wurtzite GaN (P6$_3$mc), sodium incorporated on the gallium sublattice (Na$_{Ga}$), charge +1, spin 3/2, about C3v symmetry, nucleus: Ga with 4 N at 1.93 to 1.94 Å, 1.94 Å from the atom with the most spin, mean of 6 alike by DD-PBE0 on HSE06 geometries => C$_Q$(⁶⁹Ga) 13.1 MHz, net spin within the atom's Voronoi cell -0.006 electrons
ZnGaInO$_4$ (P2/m), tungsten incorporated on the indium sublattice complexed with an indium vacancy defect (W$_{In}$–Vac$_{In}$), Ga and Zn ordered in rows, charge +2, spin 1, on the In site with 6 O at a mean 2.19 Å and the In site with 6 O at a mean 2.19 Å, about C2 symmetry, nucleus: Ga with 5 O at 1.87 to 2.21 Å, 3.83 Å from the atom with the most spin, mean of 2 alike by r2SCAN on HSE06 geometries => C$_Q$(⁶⁹Ga) 10.3 MHz, net spin within the atom's Voronoi cell -0.001 electrons
beta-Ga2O3 (C2/m), Al on Ga's site next to interstitial O, charge +1, spin 1/2, on the Ga site with 6 O at a mean 2.00 Å, about C1 symmetry, nucleus: Ga with 6 O at 1.91 to 2.09 Å, 2.91 Å from the atom with the most spin by DD-PBE0 on HSE06 geometries => C$_Q$(⁶⁹Ga) -14.0 MHz, net spin within the atom's Voronoi cell -0.002 electrons